Formula  Case  Method  Remark  Result
Hf_Zn at the 180° (21-30) domain wall in wurtzite ZnO  an IDB* with a kink every 2½ cells, whose step moves those kinks, charge +2, one defect per 89 Å² of wall  LDA on r²SCAN+rVV10 geometries  not checked against measurements; uncorrected for its images' field, which can attract the wall  energy barrier for the domain wall to step through the defect in the easier direction 0.103 eV; migration barrier for the domain-wall step through the defect, harder direction 0.105 eV; E<sub>a</sub> for domain-wall motion past the defect (overall, easy direction) 0.830 eV; largest overall uphill energy for the domain wall to get past the defect, harder of the two directions 0.831 eV
O vacancy at the 180° domain wall on (100) in polar orthorhombic (Pca2₁) ZrO<sub>2</sub>  with the tetragonal pattern reversed and the polar layers in register, charge 0, defect at (0.25, 0.25, 0.25) of the non-polar parent's cell, 4-fold O site, one defect per 51 Å² of wall, wall moving with oxygen crossing the cation plane  PBEsol on r²SCAN+rVV10 geometries  not checked against measurements  energy barrier for the domain wall to step through the defect in the easier direction 0.061 eV; migration barrier for the domain-wall step through the defect, harder direction 0.177 eV; E<sub>a</sub> for domain-wall motion past the defect (overall, easy direction) 0.204 eV; largest overall uphill energy for the domain wall to get past the defect, harder of the two directions 0.208 eV; ΔE‡ for motion of the undefected domain wall, same area of wall 0.086 eV